Relaxed structures from a DFT study of Re on Ga's site in Ga3AlP4 (P-43m)

They can include metastable forms and reference structures, such as a clean host or a free molecule. Learned potentials proposed many of the starting structures, and made any amorphous part.

A periodic cell (Al6Ga17P24Re, charge +4), relaxed in r2SCAN with forces of up to 0.14 eV/Å left:
48
Lattice="-5.4595 -5.4595 5.4595 -5.4595 5.4595 5.4595 -5.4595 0 -10.9189" pbc="T T T"
P -6.754 1.44 -6.888
Ga -8.118 -2.634 -5.527
Al -10.871 0.032 -5.494
Al -5.369 -0.031 -5.424
Ga -8.247 2.825 -5.4
P -6.8 -1.356 -4.098
P -9.543 1.359 -4.1
P -9.626 -4.013 -4.024
P -12.255 -1.403 -4.033
Ga -8.113 0.054 -2.791
Re -10.917 -2.7 -2.726
Ga -2.724 -0.032 -2.73
Ga -10.913 2.73 -2.734
Ga -5.454 2.719 -2.71
P -9.584 -1.395 -1.411
P -4.086 -1.371 -1.367
P -12.289 1.365 -1.362
P -9.552 4.066 -1.364
P -6.814 1.36 -1.349
Al -10.963 0.034 0.038
Al -5.454 -0.022 -0.011
Al -0.087 -0.026 -0.037
Ga -8.173 2.707 0.019
Ga -8.114 -2.794 0.056
P -9.546 -4.076 1.379
P -12.274 -1.359 1.382
P -6.817 -1.351 1.365
P -9.532 1.346 1.361
P -4.112 1.376 1.38
P -6.827 4.086 1.366
Ga -2.776 -0.06 2.635
Ga -5.457 -2.735 2.706
Ga -8.189 -0.02 2.731
Ga -10.877 2.722 2.717
Ga -5.495 2.717 2.739
Ga -13.59 -0.056 2.829
P -6.827 -4.072 4.077
P -9.56 -1.352 4.095
P -4.101 -1.361 4.085
P -6.842 1.344 4.101
P -12.255 1.381 4.082
P -4.124 4.104 4.101
Ga -8.265 -2.798 5.394
Ga -8.203 2.708 5.439
Al -10.925 -0.02 5.468
P -9.561 1.362 6.809
P -6.82 4.066 6.822
Ga -8.266 0.056 8.252

A periodic cell (Al6Ga17P24Re, charge +2, atomic moments summing to 1.6 μB), relaxed in r2SCAN with forces of up to 0.16 eV/Å left:
48
Lattice="-5.4595 -5.4595 5.4595 -5.4595 5.4595 5.4595 -5.4595 0 -10.9189" pbc="T T T"
P -6.8 1.394 -6.854
Ga -8.156 -2.673 -5.492
Al -10.882 0.025 -5.482
Al -5.399 -0.006 -5.447
Ga -8.216 2.786 -5.429
P -9.582 -4.058 -4.056
P -12.263 -1.386 -4.066
P -6.807 -1.355 -4.106
P -9.546 1.369 -4.098
Ga -8.145 0.033 -2.777
Re -10.921 -2.717 -2.724
Ga -13.69 0.033 -2.684
Ga -2.727 -0.02 -2.73
Ga -10.916 2.739 -2.731
Ga -5.454 2.721 -2.717
P -9.572 -1.385 -1.39
P -4.089 -1.371 -1.364
P -12.287 1.372 -1.361
P -6.824 1.358 -1.359
P -9.547 4.079 -1.361
Ga -8.148 -2.777 0.03
Al -10.952 0.025 0.024
Al -5.458 -0.013 -0.008
Al -0.056 -0.005 -0.011
Ga -8.179 2.716 0.009
P -9.544 -4.088 1.378
P -12.279 -1.359 1.377
P -6.824 -1.361 1.361
P -9.54 1.352 1.361
P -4.111 1.369 1.366
P -6.824 4.086 1.365
Ga -5.459 -2.738 2.716
Ga -8.187 -0.013 2.729
Ga -2.754 -0.024 2.672
Ga -10.895 2.728 2.72
Ga -5.475 2.726 2.736
Ga -13.619 -0.022 2.789
P -6.829 -4.088 4.081
P -9.551 -1.359 4.097
P -4.096 -1.361 4.087
P -12.258 1.371 4.092
P -6.831 1.351 4.098
P -4.112 4.105 4.107
Ga -8.224 -2.775 5.426
Ga -8.194 2.716 5.449
Al -10.918 -0.013 5.468
P -9.55 1.359 6.818
P -6.827 4.078 6.821

A periodic cell (Al6Ga17P24Re), relaxed in r2SCAN with forces of up to 0.16 eV/Å left:
48
Lattice="-5.4595 -5.4595 5.4595 -5.4595 5.4595 5.4595 -5.4595 0 -10.9189" pbc="T T T"
P -6.818 -1.362 -9.547
Ga -8.181 0.006 -8.187
P -9.546 -1.352 -6.816
P -6.792 1.395 -6.836
Ga -8.173 -2.707 -5.457
Al -10.896 0.016 -5.45
Al -10.923 -5.446 -5.445
Al -5.432 0.01 -5.448
Ga -8.183 2.752 -5.448
P -9.568 -4.053 -4.055
P -12.245 -1.384 -4.06
P -6.808 -1.35 -4.09
P -9.538 1.38 -4.088
Re -10.916 -2.719 -2.716
Ga -5.446 -2.723 -2.725
Ga -13.644 0.008 -2.711
Ga -8.173 0.013 -2.734
Ga -2.719 0.002 -2.722
Ga -10.907 2.743 -2.721
P -6.806 -4.086 -1.354
P -9.575 -1.385 -1.387
P -4.085 -1.359 -1.354
P -12.277 1.378 -1.356
P -6.814 1.373 -1.361
P -9.54 4.101 -1.355
P -15.013 -1.35 -1.348
Ga -8.174 -2.73 0.008
Al -10.918 0.016 0.007
Al -5.451 0.008 0.006
Ga -8.178 2.732 0.006
P -9.535 -4.084 1.377
P -12.27 -1.351 1.373
P -6.816 -1.357 1.369
P -9.539 1.368 1.372
P -4.091 1.37 1.371
P -6.812 4.099 1.371
Ga -10.904 -2.721 2.737
Ga -5.452 -2.724 2.739
Ga -13.634 0.008 2.742
Ga -8.179 -0.001 2.738
Ga -5.451 2.735 2.741
P -6.82 -4.087 4.1
P -9.541 -1.356 4.108
P -6.816 1.367 4.104
Ga -8.183 -2.732 5.466
Al -10.909 0.009 5.47
Ga -8.182 2.73 5.467
P -9.542 1.37 6.837

A periodic cell (Al6Ga17P24Re, charge -2), relaxed in r2SCAN with forces of up to 0.16 eV/Å left:
48
Lattice="-5.4595 -5.4595 5.4595 -5.4595 5.4595 5.4595 -5.4595 0 -10.9189" pbc="T T T"
P -6.815 -1.344 -9.552
P -6.959 1.286 -6.693
Ga -8.184 -2.764 -5.46
Al -10.888 -5.406 -5.434
Al -10.907 -0.014 -5.435
Al -5.456 -0.008 -5.436
Ga -8.219 2.771 -5.425
P -6.816 -1.381 -4.092
P -9.56 1.374 -4.074
P -9.608 -3.964 -4.046
P -12.132 -1.446 -4.027
Ga -13.589 -0.046 -2.777
Ga -8.206 -0.028 -2.713
Ga -2.726 0.012 -2.737
Ga -10.922 2.722 -2.719
Re -11.047 -2.894 -2.597
P -9.634 -1.455 -1.49
P -4.093 -1.364 -1.371
P -15.014 -1.334 -1.358
P -12.27 1.353 -1.384
P -6.81 1.386 -1.386
P -9.55 4.118 -1.373
Ga -8.212 -2.684 -0.058
Al -10.889 -0.038 -0.063
Al -5.452 0.026 -0.01
Ga -8.179 2.748 -0.022
P -9.537 -4.08 1.349
P -6.815 -1.358 1.344
P -9.543 1.36 1.336
P -12.273 -1.34 1.361
P -4.082 1.376 1.357
P -6.807 4.104 1.357
Ga -10.902 -2.716 2.716
Ga -5.461 -2.744 2.729
Ga -8.168 0.02 2.712
Ga -2.761 -0.021 2.731
Ga -13.673 0.052 2.677
Ga -10.923 2.712 2.721
Ga -5.44 2.738 2.734
P -6.837 -4.089 4.098
P -4.11 -1.39 4.098
P -9.527 -1.348 4.09
P -12.278 1.359 4.101
P -6.805 1.37 4.092
Ga -8.139 -2.674 5.493
Al -10.9 0.017 5.451
Ga -8.17 2.745 5.455
P -9.528 1.368 6.821

A periodic cell (Al6Ga17P24Re, charge -2, atomic moments summing to 1.1 μB), relaxed in r2SCAN with forces of up to 0.12 eV/Å left:
48
Lattice="-5.4595 -5.4595 5.4595 -5.4595 5.4595 5.4595 -5.4595 0 -10.9189" pbc="T T T"
P -6.819 -1.335 -9.537
Ga -8.183 0.039 -8.144
P -9.535 -1.374 -6.809
P -6.821 1.429 -6.816
P -9.563 4.094 -6.807
Ga -8.157 -2.77 -5.472
Al -5.475 0.034 -5.473
Al -10.898 -5.418 -5.439
Al -10.931 -0.045 -5.434
Ga -8.217 2.691 -5.445
P -9.556 -4.017 -4.086
P -12.274 -1.446 -4.097
P -6.808 -1.373 -4.11
P -9.572 1.329 -4.069
Re -10.927 -2.74 -2.73
Ga -8.201 -0.055 -2.706
Ga -2.729 -0.001 -2.73
Ga -10.918 2.717 -2.73
P -6.816 -4.091 -1.355
P -9.563 -1.457 -1.376
P -4.097 -1.362 -1.355
P -12.261 1.329 -1.39
P -6.824 1.372 -1.377
P -9.556 4.12 -1.379
Ga -8.168 -2.708 0.013
Al -10.9 -0.049 -0.029
Al -5.464 0.016 0.008
Ga -8.194 2.747 -0.022
P -9.553 1.368 1.347
P -9.538 -4.094 1.364
P -12.299 -1.372 1.35
P -6.803 -1.348 1.396
P -4.095 1.37 1.357
P -6.818 4.099 1.358
Ga -10.925 -2.723 2.704
Ga -13.652 0.04 2.69
Ga -8.185 0.025 2.73
Ga -10.919 2.726 2.726
Ga -5.452 2.732 2.734
Ga -5.45 -2.723 2.753
P -6.835 -4.094 4.094
P -9.573 -1.348 4.063
P -6.816 1.372 4.111
Ga -8.205 -2.709 5.441
Al -10.91 0.015 5.453
Ga -8.176 2.749 5.481
P -9.55 1.375 6.834
Ga -8.171 -0.049 8.161

A periodic cell (Al6Ga17P24Re, charge -4), relaxed in r2SCAN:
48
Lattice="-5.4595 -5.4595 5.4595 -5.4595 5.4595 5.4595 -5.4595 0 -10.9189" pbc="T T T"
P -6.815 -1.31 -9.532
Ga -8.192 0.067 -8.132
P -9.522 -1.386 -6.801
P -6.838 1.459 -6.815
P -9.557 4.091 -6.792
Ga -8.129 -2.813 -5.497
Al -5.474 0.071 -5.493
Al -10.891 -5.385 -5.437
Al -10.938 -0.074 -5.425
Ga -8.231 2.651 -5.438
P -9.533 -3.987 -4.113
P -12.239 -1.504 -4.089
P -6.804 -1.374 -4.145
P -9.582 1.301 -4.056
Ga -5.458 -2.715 -2.752
Re -10.918 -2.79 -2.736
Ga -8.197 -0.09 -2.69
Ga -2.723 0.02 -2.74
Ga -10.911 2.707 -2.739
P -6.813 -4.067 -1.361
P -9.578 -1.507 -1.4
P -4.101 -1.328 -1.365
P -12.234 1.301 -1.423
P -6.823 1.408 -1.387
P -9.549 4.152 -1.403
Al -10.874 -0.074 -0.057
Ga -8.162 -2.672 0.011
Al -5.463 0.05 -0.001
Ga -8.191 2.793 -0.036
P -12.296 -1.377 1.321
P -9.545 1.391 1.32
P -4.085 1.389 1.344
P -9.536 -4.074 1.355
P -6.784 -1.299 1.404
P -6.803 4.131 1.35
Ga -10.92 -2.69 2.693
Ga -5.443 -2.697 2.746
Ga -13.63 0.073 2.656
Ga -8.177 0.069 2.723
Ga -5.439 2.747 2.732
P -9.58 -1.298 4.04
P -6.827 -4.077 4.084
P -6.807 1.393 4.122
Ga -8.199 -2.675 5.427
Al -10.902 0.049 5.442
Ga -8.17 2.79 5.475
P -9.538 1.403 6.825
Ga -8.156 -0.085 8.127

A periodic cell (Al6Ga17P24Re, charge -4, atomic moments summing to 1.1 μB), relaxed in r2SCAN with forces of up to 0.11 eV/Å left:
48
Lattice="-5.4595 -5.4595 5.4595 -5.4595 5.4595 5.4595 -5.4595 0 -10.9189" pbc="T T T"
P -6.824 -1.33 -9.527
Ga -8.205 0.012 -8.117
P -9.573 -1.395 -6.783
P -6.857 1.398 -6.814
P -9.563 4.097 -6.81
Ga -8.161 -2.779 -5.457
Al -5.489 0.041 -5.491
Ga -8.211 2.679 -5.463
Al -10.89 -5.416 -5.422
Al -10.948 -0.05 -5.396
P -9.514 -4.06 -4.106
P -6.817 -1.363 -4.106
P -9.571 1.333 -4.062
P -12.203 -1.461 -4.02
Re -10.919 -2.86 -2.731
Ga -5.474 -2.732 -2.736
Ga -8.218 -0.055 -2.676
Ga -2.729 0.01 -2.729
Ga -10.916 2.707 -2.731
P -6.828 -4.092 -1.363
P -9.629 -1.465 -1.445
P -4.106 -1.352 -1.357
P -12.257 1.335 -1.399
P -6.807 1.402 -1.373
P -9.554 4.13 -1.388
Al -10.88 -0.051 -0.063
Ga -8.214 -2.673 -0.041
Al -5.462 0.037 0.011
Ga -8.196 2.765 -0.024
P -9.535 -4.094 1.346
P -12.26 -1.396 1.326
P -9.558 1.381 1.347
P -6.818 -1.334 1.381
P -4.084 1.367 1.366
P -6.811 4.109 1.359
Ga -10.895 -2.719 2.704
Ga -13.628 0.013 2.661
Ga -8.186 0.05 2.73
Ga -5.443 2.728 2.734
Ga -5.477 -2.722 2.756
P -6.84 -4.093 4.113
P -9.556 -1.334 4.082
P -6.814 1.381 4.112
Ga -8.159 -2.673 5.5
Al -10.914 0.036 5.45
Ga -8.178 2.764 5.482
P -9.566 1.399 6.831
Ga -8.155 -0.053 8.137

A periodic cell (Al6Ga17P24Re, charge -3, atomic moments summing to 1.6 μB), relaxed in r2SCAN with forces of up to 0.11 eV/Å left:
48
Lattice="-5.4595 -5.4595 5.4595 -5.4595 5.4595 5.4595 -5.4595 0 -10.9189" pbc="T T T"
P -6.827 -1.351 -9.54
Ga -8.186 0.004 -8.121
P -9.567 -1.391 -6.789
P -6.802 1.387 -6.848
Al -5.488 0.017 -5.482
Ga -8.181 2.673 -5.489
Al -10.889 -5.444 -5.435
Ga -8.191 -2.782 -5.431
Al -10.94 -0.03 -5.417
P -9.568 -4.076 -4.074
P -12.249 -1.409 -4.059
P -6.819 -1.372 -4.093
P -9.56 1.35 -4.08
Re -10.916 -2.751 -2.734
Ga -5.476 -2.733 -2.72
Ga -8.211 -0.033 -2.697
Ga -2.729 0.004 -2.729
Ga -10.916 2.713 -2.729
P -6.837 -4.101 -1.36
P -9.587 -1.413 -1.401
P -4.104 -1.353 -1.355
P -12.272 1.353 -1.379
P -6.803 1.389 -1.378
P -9.548 4.11 -1.375
Ga -8.201 -2.683 -0.024
Al -10.892 -0.029 -0.042
Al -5.462 0.025 0.015
Ga -8.19 2.744 -0.017
P -9.535 -4.1 1.348
P -12.267 -1.392 1.328
P -6.817 -1.342 1.391
P -9.563 1.382 1.36
P -4.077 1.36 1.364
P -6.814 4.105 1.356
Ga -10.9 -2.72 2.697
Ga -13.645 0.002 2.663
Ga -8.188 0.039 2.731
Ga -5.44 2.728 2.722
Ga -5.474 -2.722 2.761
P -6.838 -4.1 4.111
P -9.559 -1.344 4.072
P -6.811 1.382 4.101
P -4.095 4.087 4.094
Al -10.914 0.024 5.448
Ga -8.17 -2.684 5.483
Ga -8.184 2.746 5.475
P -9.57 1.389 6.835
Ga -8.164 -0.029 8.156

A periodic cell (Al6Ga17P24Re, charge -1, atomic moments summing to 0.6 μB), relaxed in r2SCAN with forces of up to 0.12 eV/Å left:
48
Lattice="-5.4595 -5.4595 5.4595 -5.4595 5.4595 5.4595 -5.4595 0 -10.9189" pbc="T T T"
P -6.812 -1.336 -9.538
Ga -8.185 0.023 -8.158
P -9.55 -1.357 -6.813
P -6.849 1.419 -6.781
Ga -8.148 -2.72 -5.484
Al -10.898 -5.43 -5.446
Al -10.91 -0.013 -5.423
Al -5.459 0.025 -5.45
Ga -8.215 2.74 -5.417
P -9.518 -4.028 -4.108
P -6.81 -1.355 -4.094
P -9.56 1.364 -4.062
P -12.211 -1.421 -4.031
Re -10.914 -2.81 -2.713
Ga -5.451 -2.724 -2.728
Ga -13.621 -0.019 -2.738
Ga -8.192 -0.018 -2.71
Ga -2.72 0.012 -2.723
Ga -10.91 2.737 -2.72
P -6.806 -4.087 -1.352
P -9.603 -1.421 -1.414
P -4.086 -1.356 -1.354
P -12.259 1.364 -1.379
P -6.817 1.379 -1.367
P -9.546 4.123 -1.363
P -15.008 -1.352 -1.348
Ga -8.187 -2.707 -0.01
Al -10.905 -0.013 -0.02
Al -5.453 0.02 0.006
Ga -8.182 2.748 -0.004
P -9.535 -4.082 1.37
P -12.271 -1.354 1.369
P -6.818 -1.35 1.368
P -9.544 1.371 1.361
P -4.087 1.374 1.369
P -6.811 4.103 1.371
Ga -10.903 -2.717 2.732
Ga -5.455 -2.722 2.741
Ga -13.633 0.027 2.716
Ga -8.177 0.018 2.737
Ga -5.445 2.737 2.744
P -6.824 -4.084 4.106
P -9.538 -1.348 4.107
P -6.808 1.37 4.114
Ga -8.167 -2.704 5.483
Al -10.904 0.019 5.472
Ga -8.172 2.748 5.477
P -9.537 1.38 6.839

A periodic cell (Al6Ga17P24Re, charge +1, atomic moments summing to 0.8 μB), relaxed in r2SCAN with forces of up to 0.13 eV/Å left:
48
Lattice="-5.4595 -5.4595 5.4595 -5.4595 5.4595 5.4595 -5.4595 0 -10.9189" pbc="T T T"
P -6.802 1.389 -6.86
Ga -8.162 -2.698 -5.486
Al -10.884 0.008 -5.473
Al -5.411 -0.002 -5.459
Ga -8.195 2.762 -5.443
P -9.561 -4.066 -4.062
P -12.256 -1.395 -4.058
P -6.806 -1.356 -4.111
P -9.544 1.368 -4.101
Ga -8.154 0.02 -2.763
Re -10.908 -2.729 -2.729
Ga -13.662 0.015 -2.713
Ga -2.722 -0.018 -2.734
Ga -10.913 2.733 -2.734
Ga -5.449 2.72 -2.727
P -15.013 -1.356 -1.357
P -9.559 -1.391 -1.407
P -4.086 -1.376 -1.371
P -12.28 1.364 -1.366
P -6.815 1.359 -1.366
P -9.542 4.081 -1.366
Ga -8.161 -2.762 0.009
Al -10.935 0.007 0.005
Al -5.451 -0.011 -0.01
Al -0.029 -0.002 -0.008
Ga -8.176 2.718 0.001
P -9.538 -4.094 1.37
P -12.273 -1.364 1.369
P -6.822 -1.366 1.355
P -9.535 1.348 1.356
P -4.094 1.358 1.361
P -6.814 4.081 1.366
Ga -5.458 -2.74 2.717
Ga -8.182 -0.016 2.727
Ga -2.732 -0.018 2.703
Ga -10.901 2.722 2.715
Ga -5.454 2.72 2.735
Ga -13.631 -0.015 2.753
P -6.824 -4.095 4.083
P -9.545 -1.368 4.095
P -4.093 -1.368 4.085
P -6.822 1.349 4.095
P -12.262 1.361 4.089
Ga -8.199 -2.758 5.441
Al -10.913 -0.011 5.463
Ga -8.187 2.716 5.45
P -9.548 1.359 6.819
P -6.822 4.082 6.816

A periodic cell (Al6Ga17P24Re, charge +3, atomic moments summing to 0.8 μB), relaxed in r2SCAN with forces of up to 0.16 eV/Å left:
48
Lattice="-5.4595 -5.4595 5.4595 -5.4595 5.4595 5.4595 -5.4595 0 -10.9189" pbc="T T T"
P -6.751 1.381 -6.882
Ga -8.124 -2.66 -5.517
Al -10.874 0.02 -5.5
Al -5.376 -0.02 -5.439
Ga -8.229 2.801 -5.417
P -6.794 -1.365 -4.107
P -9.541 1.35 -4.105
P -9.62 -4.07 -4.036
P -12.234 -1.39 -4.05
Ga -8.123 0.032 -2.788
Re -10.914 -2.715 -2.727
Ga -2.723 -0.024 -2.735
Ga -10.907 2.738 -2.738
Ga -5.448 2.716 -2.716
P -9.585 -1.385 -1.412
P -4.085 -1.369 -1.367
P -12.276 1.355 -1.364
P -6.818 1.355 -1.365
P -9.538 4.072 -1.367
Ga -8.119 -2.796 0.042
Al -10.945 0.022 0.036
Al -5.453 -0.013 -0.016
Al -0.068 -0.017 -0.03
Ga -8.164 2.712 0.012
P -9.538 -4.084 1.376
P -12.269 -1.366 1.378
P -6.814 -1.354 1.356
P -9.528 1.351 1.358
P -4.114 1.369 1.37
P -6.817 4.089 1.362
Ga -5.454 -2.739 2.705
Ga -8.182 -0.016 2.727
Ga -2.762 -0.037 2.651
Ga -10.876 2.726 2.715
Ga -5.481 2.723 2.734
Ga -13.597 -0.033 2.803
P -6.823 -4.085 4.071
P -9.549 -1.357 4.096
P -4.094 -1.371 4.081
P -6.828 1.349 4.096
P -12.243 1.372 4.081
P -4.113 4.099 4.101
Ga -8.243 -2.801 5.403
Ga -8.198 2.711 5.438
Al -10.912 -0.015 5.467
P -9.546 1.356 6.816
P -6.822 4.072 6.818
Ga -8.239 0.031 8.238

A periodic cell (Al12Ga35P48Re, charge +2, atomic moments summing to 1.6 μB), relaxed in r2SCAN:
96
Lattice="5.4595 10.9189 5.4595 5.4595 5.4595 -10.9189 -5.4595 10.9189 -5.4595" pbc="T T T"
P 1.347 17.79 -14.983
Ga 2.76 16.362 -13.597
P 4.096 12.274 -12.273
P 1.363 15.004 -12.285
P 4.095 23.203 -12.275
Ga 2.742 13.652 -10.908
Al 0.042 16.372 -10.902
Ga 2.763 19.072 -10.888
P 1.368 12.278 -9.559
P -1.369 15.029 -9.567
P 4.097 15.023 -9.553
P 4.09 20.491 -9.557
P 4.142 9.511 -9.496
P 1.364 17.755 -9.541
Re 5.467 8.176 -8.181
Ga 0.004 13.669 -8.186
Ga 5.464 13.671 -8.185
Ga 2.741 16.383 -8.18
Ga 5.458 19.103 -8.19
Ga 2.727 21.844 -8.185
Ga 5.458 24.554 -8.19
Ga 2.707 10.96 -8.137
P 4.116 6.87 -6.85
P 6.791 9.527 -6.873
P 1.349 9.567 -6.828
P -1.376 12.29 -6.823
P 4.101 12.308 -6.82
P 1.365 15.027 -6.823
P 6.827 15.028 -6.823
P 4.091 17.757 -6.819
P 1.367 20.483 -6.825
P 6.829 20.489 -6.821
P 4.093 23.209 -6.821
Ga 2.729 2.732 -5.461
Ga 8.179 13.649 -5.47
Ga -2.698 13.714 -5.493
Ga 2.726 13.669 -5.451
Al 0.013 16.4 -5.459
Al 5.45 16.382 -5.469
Al 10.877 16.374 -5.474
Ga 2.727 19.119 -5.457
Ga 8.162 19.073 -5.489
Al 5.449 21.837 -5.458
Ga 2.7 8.255 -5.427
Al -0.005 10.94 -5.447
Al 5.422 10.941 -5.444
P 1.364 6.828 -4.112
P -1.375 9.563 -4.097
P 4.098 9.566 -4.078
P 1.366 12.297 -4.099
P 6.827 12.282 -4.105
P -1.35 15.024 -4.092
P 4.095 15.029 -4.094
P 9.555 15.007 -4.095
P 1.37 17.756 -4.088
P 6.807 17.76 -4.096
P 4.088 20.485 -4.091
Ga 8.162 16.363 -2.78
Ga -2.73 5.465 -2.736
Ga 2.742 5.484 -2.735
Ga 0.007 8.201 -2.723
Ga 5.462 8.199 -2.713
Ga 2.727 10.944 -2.721
Ga 0.019 13.659 -2.727
Ga 5.45 13.652 -2.738
Ga 2.731 16.388 -2.725
Ga -0.003 19.118 -2.734
Ga 5.44 19.118 -2.728
Ga 2.72 21.845 -2.733
P 1.364 4.109 -1.382
P 4.096 6.834 -1.36
P 1.368 9.568 -1.367
P -1.344 12.294 -1.364
P 4.103 12.293 -1.358
P 1.37 15.023 -1.366
P 6.835 15.023 -1.372
P 4.096 17.753 -1.362
P 1.36 20.49 -1.351
Al 0.046 5.483 -0.008
Ga 2.74 8.209 -0.006
Al 0.014 10.922 0.014
Al 5.464 10.923 0
Ga 2.735 13.66 -0.003
Al 0.009 16.377 -0.002
Al 5.453 16.379 -0.011
Ga 2.725 19.111 -0.002
P 1.366 6.85 1.365
P 4.095 9.567 1.367
P 1.372 12.3 1.361
P 6.823 12.292 1.361
P 4.095 15.025 1.364
P 1.364 17.75 1.36
Ga 2.761 5.501 2.682
Ga 2.722 10.923 2.721
Ga 5.463 13.658 2.713
P 4.098 12.297 4.08

A periodic cell (Al12Ga35P48Re), relaxed in r2SCAN:
96
Lattice="5.4595 10.9189 5.4595 5.4595 5.4595 -10.9189 -5.4595 10.9189 -5.4595" pbc="T T T"
P 1.329 17.785 -14.974
Ga 0 13.65 -13.647
P 4.1 12.277 -12.275
P 1.368 15.014 -12.285
P 4.096 23.204 -12.28
Al 5.451 5.464 -10.911
Ga 2.731 8.187 -10.916
Al 0.001 10.919 -10.918
Ga 2.731 13.648 -10.918
Al 0.011 16.382 -10.921
Ga 2.734 19.107 -10.918
P 1.367 12.281 -9.554
P -1.365 15.022 -9.557
P 4.094 15.018 -9.554
P 1.365 17.749 -9.553
P 4.093 20.481 -9.555
P 4.134 9.517 -9.514
Ga 2.731 5.466 -8.194
Ga -0.002 8.191 -8.189
Re 5.46 8.188 -8.185
Ga -2.73 10.922 -8.189
Ga 2.73 10.919 -8.18
Ga 0.001 13.652 -8.188
Ga 5.46 13.652 -8.188
Ga 2.731 16.383 -8.188
Ga 5.461 19.111 -8.187
Ga 2.73 21.843 -8.19
P 4.134 6.861 -6.859
P 6.792 9.52 -6.863
P 1.359 9.558 -6.826
P -1.365 12.285 -6.822
P 4.095 12.29 -6.823
P 1.365 15.019 -6.825
P 6.825 15.019 -6.825
P 4.096 17.748 -6.822
P 1.366 20.478 -6.827
P 6.828 20.48 -6.822
P 4.096 23.206 -6.821
Ga 2.73 2.732 -5.458
Al 0 5.458 -5.458
Ga -2.73 8.192 -5.46
Ga 2.73 8.195 -5.465
Al 0.002 10.92 -5.458
Al 5.449 10.913 -5.464
Ga 8.189 13.65 -5.46
Ga -2.73 13.655 -5.458
Ga 2.73 13.652 -5.46
Al 0 16.379 -5.457
Al 5.46 16.381 -5.46
Ga 2.729 19.111 -5.459
P 1.367 6.825 -4.099
P -1.366 9.557 -4.096
P 4.091 9.557 -4.092
P 1.364 12.288 -4.098
P 6.821 12.28 -4.105
P -1.363 15.017 -4.095
P 4.095 15.019 -4.095
P 9.551 15.013 -4.094
P 1.364 17.748 -4.095
P 6.818 17.748 -4.097
P 4.093 20.478 -4.096
Ga 0 2.731 -2.73
Ga -2.729 5.463 -2.728
Ga 2.73 5.462 -2.727
Ga 0.003 8.19 -2.728
Ga 5.458 8.191 -2.728
Ga -2.728 10.926 -2.727
Ga 2.73 10.923 -2.729
Ga 5.46 13.649 -2.732
Ga 0.002 13.652 -2.729
Ga 2.731 16.383 -2.728
Ga 0 19.112 -2.728
P 1.366 4.097 -1.369
P 4.096 6.826 -1.361
P 1.364 9.559 -1.365
P -1.359 12.287 -1.363
P 4.098 12.286 -1.363
P 1.365 15.02 -1.365
P 6.827 15.018 -1.367
P 4.098 17.746 -1.361
P 1.362 20.483 -1.36
Al 0.016 5.457 0.006
Ga 2.73 8.193 0.001
Al 0.001 10.921 0.002
Al 5.461 10.919 0.001
Ga 2.73 13.651 -0.001
Al 0.001 16.379 0.002
P 1.367 6.833 1.365
P 4.094 9.56 1.366
P 1.364 12.289 1.363
P 6.823 12.287 1.363
P 4.093 15.017 1.366
P 1.364 17.748 1.363
Ga 2.732 5.461 2.726
Ga 2.729 10.924 2.731
P 4.096 12.287 4.094

A periodic cell (Al12Ga35P48Re, charge -2, atomic moments summing to 1.1 μB), relaxed in r2SCAN:
96
Lattice="5.4595 10.9189 5.4595 5.4595 5.4595 -10.9189 -5.4595 10.9189 -5.4595" pbc="T T T"
P 1.294 17.739 -14.958
Ga 0 13.651 -13.651
Ga 2.706 21.808 -13.612
P 1.37 15.012 -12.292
P 4.085 17.732 -12.282
Ga 2.745 8.208 -10.913
Al 5.439 10.896 -10.905
Ga 2.718 13.636 -10.929
Al -0.007 16.381 -10.938
Ga 2.72 19.122 -10.926
Al 5.46 21.834 -10.913
P 1.353 12.279 -9.559
P 6.819 12.268 -9.551
P 4.088 15.005 -9.558
P 1.364 17.737 -9.56
P 6.817 17.736 -9.556
P 4.107 9.521 -9.544
P -1.366 15.011 -9.546
P 4.102 20.475 -9.546
Ga 2.767 5.476 -8.151
Ga 0.021 8.178 -8.192
Re 5.47 8.225 -8.202
Ga -2.722 10.908 -8.186
Ga 2.754 10.903 -8.22
Ga -0.01 13.631 -8.193
Ga 5.461 13.638 -8.19
Ga 2.722 16.375 -8.194
Ga 8.192 16.375 -8.182
Ga -0.004 19.096 -8.197
Ga 5.457 19.115 -8.188
Ga 2.733 21.841 -8.192
Ga 8.184 21.838 -8.187
P 4.195 6.853 -6.883
P 1.388 9.547 -6.836
P 6.796 9.512 -6.817
P -1.362 12.271 -6.815
P 4.102 12.274 -6.827
P 1.36 15.003 -6.826
P 6.826 15.006 -6.818
P 4.1 17.731 -6.824
P 9.555 17.734 -6.82
P 1.364 20.468 -6.829
P 6.815 20.474 -6.836
P 4.091 23.205 -6.819
Ga 2.727 2.732 -5.452
Al 0.003 5.448 -5.451
Ga 2.774 8.142 -5.501
Ga -2.72 8.189 -5.468
Al 0.016 10.889 -5.476
Al 5.479 10.897 -5.471
Ga 2.735 13.631 -5.469
Al -0.014 16.354 -5.456
Ga 2.731 19.098 -5.463
Al 5.458 21.832 -5.465
Al -5.445 10.919 -5.444
Ga -2.767 13.594 -5.427
Ga 8.201 13.641 -5.447
Al 5.473 16.378 -5.447
P 1.372 6.814 -4.098
P -1.346 9.541 -4.107
P 4.096 9.548 -4.103
P 1.36 12.275 -4.102
P 6.817 12.287 -4.091
P -1.383 15.005 -4.095
P 4.094 15.006 -4.097
P 9.553 15.014 -4.095
P 1.36 17.728 -4.104
P 6.843 17.735 -4.097
P 4.098 20.461 -4.098
Ga -2.744 10.925 -2.765
Ga 0 2.719 -2.719
Ga 2.718 5.442 -2.723
Ga 0.005 8.171 -2.742
Ga 2.732 10.903 -2.741
Ga -0.017 13.635 -2.733
Ga 5.46 13.643 -2.719
Ga 2.732 16.37 -2.728
Ga 0.005 19.094 -2.729
P 1.362 4.084 -1.354
P -1.359 6.816 -1.366
P 4.09 6.815 -1.36
P 1.363 9.546 -1.368
P 4.09 12.271 -1.362
P 1.358 15.005 -1.368
P 6.816 15.008 -1.36
P -1.361 17.735 -1.365
P 4.102 17.733 -1.367
P 1.363 20.464 -1.378
Ga 2.719 8.172 0.009
Al -0.009 10.911 -0.008
Al 5.462 10.909 0.003
Ga 2.728 13.642 0.003
P 4.094 9.546 1.364
P 6.825 12.275 1.367
P 4.092 15.007 1.371
P 1.368 17.747 1.356
